{"formula": "Fe3Zr", "sg": "P-4m2, #115", "xc": "DFT (r2SCAN)", "volume [Å3/atom]": 14.2}